First-principles data

rev-vdW-DF2//r2SCAN+rVV10 run on a-Al2O3 (7.2 OH/nm²), reaction O-H* + MoO2Cl2 → O-MoO2Cl* + HCl at a full inhibitor layer of methanesulfonic acid (bound by MeSO3H + OH* → CH3SO3* + H2O; 3.6 per nm²), supercell area of 1.11 nm² (remark: not checked against measurements; one patch of a glass that a learned potential made; the slab has a lower form) finished: transition-state energy referenced to the reactants at infinite separation = 1.19 eV, surface reaction barrier starting from the adsorbed state = 1.88 eV, reaction energy before product desorption, relative to the separated reactants = 0.40 eV, reaction energy to the fully separated products, referenced to the separated reactants = 0.55 eV
HSE06-D3(BJ)//r2SCAN+rVV10 run on a-HfO2 (6.7 OH/nm²), reaction [C2H3O2]* + Ru(tmm)(CO)3 → [C2H3O2]Ru(tmm)(CO)2* + CO (Ru(tmm)(CO)3 = tricarbonyl(trimethylenemethane)ruthenium) at a full inhibitor layer of acetic acid (bound by AcOH + OH* → C2H3O2* + H2O; 6.7 per nm²), supercell area of 1.19 nm² (remark: not checked against measurements; an unconfirmed saddle; one patch of a glass that a learned potential made) finished: transition-state energy referenced to the reactants at infinite separation = 1.32 eV, surface reaction barrier starting from the adsorbed state = 1.97 eV
rev-vdW-DF2//r2SCAN+rVV10 run on bare W(110), reaction HfCp2Me2 → Hf(C5H5)2Me* + Me* (HfCp2Me2 = bis(cyclopentadienyl)dimethylhafnium) at a full inhibitor layer of pyridine (bound by pyridine → C5H4N* + ½ H2; 4.7 per nm²), 1.48 nm² cell (remark: not checked against measurements; a higher saddle may lie on the way; the reference layer relaxed to a lower form) finished: transition-state energy referenced to the reactants at infinite separation = 2.80 eV, surface reaction barrier starting from the adsorbed state = 3.38 eV, ETS(inhibited) − ETS(uninhibited), each at its best site = 4.68 eV
rev-vdW-DF2//r2SCAN+rVV10 run on amorphous Si3N4 with 4.3 NH2 and 4.3 NH per nm², reaction RuO4 → RuO4* (in which the surface's Si-N bond parts) at a full inhibitor layer of benzotriazole (bound by benzotriazole + NH2* → C6H4N3* + NH3; 3.4 per nm²), less one molecule per cell,, 1.16 nm² cell (remark: not checked against measurements; from a constrained structure, not a true saddle; its edge-sharing tetrahedra may be unusually reactive; one patch of a glass that a learned potential made; the slab has a lower form) finished: transition-state energy referenced to the reactants at infinite separation = 3.89 eV, surface reaction barrier starting from the adsorbed state = 4.46 eV, ETS(inhibited) − ETS(uninhibited), each at its best site = 3.56 eV